First-principles data

α-cristobalite SiO2(101) with 4.9 single silanols per nm², reaction O-SiH3* + N2H4 → O-SiH2(NHNH2)* + H2 (co-reactant's ligand exchange; following O-H* + SiH3(NiPr2) → O-SiH3* + HNiPr2; the grafted Si is bonded to one O of the surface), 1.63 nm² cell by ωB97M-V//r2SCAN+rVV10 (remark: not checked against measurements) -> binding energy before reaction (negative if bound) -0.86 eV, net reaction energy including product desorption, from separated reactants to separated products -0.82 eV, reaction energy ΔE, separated reactants → separated products, at the most favorable site found -0.99 eV, ΔE_rxn from the separated reactants to the adsorbed products, prior to desorption -0.89 eV, product desorption energy 0.07 eV